According to r²SCAN, V$_{5}$Mo$_{4}$Rh (P4/mmm, tetragonal) has a calculated band gap of 0.00 eV.